Crystal; Symmetry; Theory; Result
Cu6InGa; Pmm2; DFT (r2SCAN); "states at the Fermi level per eV per atom of its element (Cu 3d) 0.11; states at the Fermi level per eV per atom of its element (In 5s) 0.099; states at the Fermi level per eV per atom of its element (In 5p) 0.48; states at the Fermi level per eV per atom of its element (Ga 4s) 0.10; states at the Fermi level per eV per atom of its element (Ga 4p) 0.47"
Y3ScSb2; Ibam; r²SCAN+rVV10; "states at the Fermi level per eV per atom of its element (Y 4d) 0.81; states at the Fermi level per eV per atom of its element (Sc 3d) 0.92; states at the Fermi level per eV per atom of its element (Sb 5s) 0.005; states at the Fermi level per eV per atom of its element (Sb 5p) 0.078"
orthorhombic TiV5W6; Immm; DFT (r2SCAN); "states at the Fermi level per eV per atom of its element (Ti 3d) 1.10; states at the Fermi level per eV per atom of its element (V 3d) 0.83; states at the Fermi level per eV per atom of its element (W 5d) 0.74"
monoclinic BiMo2S2; P21/m; DFT (r2SCAN); "states at the Fermi level per eV per atom of its element (Bi 6s) 0.015; states at the Fermi level per eV per atom of its element (Bi 6p) 0.15; states at the Fermi level per eV per atom of its element (Mo 4d) 0.78; states at the Fermi level per eV per atom of its element (S 3p) 0.076"
trigonal As4Hf3Zr; P3m1; DFT (r2SCAN); "states at the Fermi level per eV per atom of its element (Hf 5d) 0.50; states at the Fermi level per eV per atom of its element (Zr 4d) 0.62; states at the Fermi level per eV per atom of its element (As 4s) 0.004; states at the Fermi level per eV per atom of its element (As 4p) 0.045"
tetragonal Pt2Zr; I4/mmm; DFT (r2SCAN); "states at the Fermi level per eV per atom of its element (Zr 4d) 0.74; states at the Fermi level per eV per atom of its element (Pt 5d) 0.18"
orthorhombic Ga8La3Rh3; Immm; DFT (r2SCAN); "states at the Fermi level per eV per atom of its element (La 5d) 0.61; states at the Fermi level per eV per atom of its element (La 4f) 0.086; states at the Fermi level per eV per atom of its element (Rh 4d) 0.72; states at the Fermi level per eV per atom of its element (Ga 4s) 0.028; states at the Fermi level per eV per atom of its element (Ga 4p) 0.43"
hexagonal EuRh6Si4; P-6m2; DFT (r2SCAN); "states at the Fermi level per eV per atom of its element (Eu 5d) 0.24; states at the Fermi level per eV per atom of its element (Eu 4f) 3.64; states at the Fermi level per eV per atom of its element (Rh 4d) 0.39; states at the Fermi level per eV per atom of its element (Si 3p) 0.12"